{"compound": "Nb5C2N3", "space_group": "P-6m2", "system": "Cl substituting for C, 1 in 8", "method": "DFT (PBE)", "remark": "doubtful: it includes the strain energy of another functional's geometry", "substitution energy [eV]": 0.24}
{"compound": "SnGe5N8", "space_group": "No. 6", "system": "neutral point defect Sn_i, 28-atom cell, μi = μi(pure element)", "method": "DFT (PBEsol)", "formation energy [eV]": 2.68}
{"compound": "Cu (copper)", "space_group": "No. 225", "method": "MS2", "density of states within about 0.4 eV of the Fermi level [states/eV per atom]": 0.316}
{"compound": "Zn2Cd6S3Se5", "space_group": "No. 8", "method": "DFT (PBE)", "density [g/cm³]": 5.014, "mean distance to the nearest neighbour [Å]": 2.538, "lattice constant a [Å]": 28.70, "lattice constant b [Å]": 4.227, "lattice constant c [Å]": 7.320, "β of the conventional cell [°]": 104.8}
{"compound": "WMoAl10", "space_group": "No. 149", "system": "point defect Sn_Al (site 3 of 5), 1-in-30 replacement", "method": "DFT (PBE)", "density of states within about 0.4 eV of the Fermi level [states/eV per atom]": 0.197}
{"compound": "CsRb3Se6", "space_group": "No. 8", "method": "MACE-MPA-0 (machine-learned potential)", "remark": "doubtful: it relaxed to a cell whose proportions differ from the given one's by over 8%", "bulk modulus [GPa]": 13}
{"compound": "rock-salt NaCl", "space_group": "Fm-3m", "method": "DFT (PBEsol)", "lattice constant a [Å]": 5.594, "density [g/cm³]": 2.217, "mean distance to the nearest neighbour [Å]": 2.797, "mean distance from Cl to its 6 nearest neighbours [Å]": 2.797, "experimental value": "a = 5.627 Å, density 2.2 g/cm³ (halite)"}
{"compound": "Ag6AlSn", "space_group": "No. 25", "method": "DFT (PBE)", "density of states within about 0.4 eV of the Fermi level [states/eV per atom]": 0.290}
{"compound": "CuPt-ordered GaAlAs2", "system": "point defect Hg_Al, 1-in-7 replacement", "method": "r2SCAN+D3(BJ)", "calculated widest gap near the Fermi level [eV]": 0.889, "calculated gap between filled and empty levels [eV]": 0.000}
{"compound": "LaPt4In", "space_group": "No. 119", "system": "neutral point defect Vac_In, +1% biaxial (001) strain, 24-atom supercell, elemental reference states", "method": "DFT (PBEsol)", "formation energy [eV]": 0.98}
{"compound": "brookite titanium dioxide(010) surface", "system": "9.3 Å thin film", "method": "optB88-vdW", "calculated smallest direct gap [eV]": 2.612, "experimental value": "bulk TiO2 (brookite, Pbca): band gap 3.2 eV"}
{"compound": "In2CN", "space_group": "R-3m", "system": "(11-20) surface, 5.0 Å film", "method": "DFT (PBE)", "calculated band gap [eV]": 0.00}